Computed values

Q: What does DFT (r2SCAN) give for monoclinic MoNb8Ti2 (space group C2/m)?
A: The width of the spectral range with hyperbolic behavior is 0.00 eV, the C* is 2, the lightness L* is 79, the redness (a*) is 2, the b* color value (+ yellow, − blue) is 0.0 and the smallest principal plasma frequency ħω_p is 4.45 eV.

Q: What does DFT (r2SCAN) give for cubic MoTc2Ti (space group Fm-3m)?
A: The width of the spectral range with hyperbolic behavior is 0.00 eV, the C* is 3, the lightness L* is 81.8, the redness (a*) is 3, the b* color value (+ yellow, − blue) is -1 and the smallest principal plasma frequency ħω_p is 4.18 eV.

Task: estimate the DFT (r2SCAN) result for MnFeCo6 (space group Amm2).
Answer: width of the spectral range with hyperbolic behavior 0.00 eV, C* 1, lightness L* 79, redness (a*) 1, b* color value (+ yellow, − blue) -1 and smallest principal plasma frequency ħω_p 6.43 eV

Q: What does DFT (r2SCAN) give for Sc5NiPb3 (space group P63/mcm)?
A: The width of the spectral range with hyperbolic behavior is 0.00 eV, the C* is 5, the lightness L* is 76, the redness (a*) is -2, the b* color value (+ yellow, − blue) is 4 and the smallest principal plasma frequency ħω_p is 1.58 eV.

Q: What does DFT (r2SCAN) give for tetragonal Cu4ErGe2 (space group P42/mnm)?
A: The width of the spectral range with hyperbolic behavior is 0.00 eV, the C* is 4, the lightness L* is 77, the redness (a*) is 0.00, the b* color value (+ yellow, − blue) is 4 and the smallest principal plasma frequency ħω_p is 3.34 eV.

Task: estimate the DFT (r2SCAN) result for tetragonal CoGa5Ti (space group P4/mmm).
Answer: width of the spectral range with hyperbolic behavior 0.00 eV, C* 2, lightness L* 75.5, redness (a*) 0.00, b* color value (+ yellow, − blue) -2 and smallest principal plasma frequency ħω_p 3.62 eV

Task: estimate the DFT (r2SCAN) result for Pd6Si (space group Cmcm).
Answer: width of the spectral range with hyperbolic behavior 0.00 eV, C* 4, lightness L* 81, redness (a*) 3, b* color value (+ yellow, − blue) 3 and smallest principal plasma frequency ħω_p 3.11 eV

Task: estimate the DFT (r2SCAN) result for tetragonal Be3Pd2Rh (space group P4/mmm).
Answer: width of the spectral range with hyperbolic behavior 0.00 eV, C* 2, lightness L* 79, redness (a*) 0.00, b* color value (+ yellow, − blue) 2 and smallest principal plasma frequency ħω_p 5.82 eV